PBEsol+SOC gives Fr2MoAgCl6 (Fm-3m) a net spin moment of 0.3 Bohr magnetons per atom.
r²SCAN predicts that orthorhombic ferric vanadate (FeVO4) (No. 22) has a net spin moment of 0.0 Bohr magnetons per atom.
B1WC predicts that Mg3Mn3Se4Te2 (P3m1) (remark: not the ground state) has a net spin moment of 1.2 Bohr magnetons per atom.
vdW-DF2 gives rhombohedral MgScCo3Ni (No. 160) a net spin moment of 0.6 Bohr magnetons per atom.
AM05 gives trigonal Mn2PtNi9 (No. 164) a net spin moment of 1.0 Bohr magnetons per atom.
GGA-PBEsol gives tetragonal VCo3Al2 (No. 123) (uniaxial [001] strain of -2.4%) a net spin moment of 0.3 Bohr magnetons per atom.
TASK predicts that monoclinic CaFeOTe (No. 11) (keeping the CaFeOSe lattice) has a net spin moment of 0.0 Bohr magnetons per atom.
DFT-LDA gives MnGaSn (I4mm) (remark: not the ground state) a net spin moment of 0.0 Bohr magnetons per atom.
PBEsol+SOC predicts that cubic FePtRhGe (No. 216) has a net spin moment of 0.8 Bohr magnetons per atom.
HSE12 predicts that hexagonal close-packed nickel (applied [1-100]–[11-20] shear of +1.5%) has a net spin moment of 1.0 Bohr magnetons per atom. Experiment gives unstrained Ni (Fm-3m) a saturation moment per atom of 0.606 μB (at absolute zero).
MS1 predicts that orthorhombic cobalt monogermanide (CoGe) (No. 62) (keeping the CoSi lattice) has a net spin moment of 0.2 Bohr magnetons per atom.
OFR2 gives tetragonal Cu2InCoSe4 (No. 121) a net spin moment of 0.3 Bohr magnetons per atom.
GGA-PBEsol gives Co2Ag3 (R-3m) a net spin moment of 0.7 Bohr magnetons per atom.
BLYP gives tetragonal Li2MnSnSe4 (No. 82) (biaxially strained by +1.5% in the (001) plane) a net spin moment of 0.0 Bohr magnetons per atom.
TASK predicts that tetragonal CoMn3Ni4 (No. 123) (remark: not the ground state) has a net spin moment of 1.9 Bohr magnetons per atom.
OFR2 predicts that rhombohedral Zr2FeZn3 (No. 166) has a net spin moment of 0.0 Bohr magnetons per atom.